Compound & Symmetry & Functional & Shear modulus G [GPa] & Young's modulus [GPa] \\
\hline
ScTi2Al5 & I4/mmm & r²SCAN & 81 & 193 \\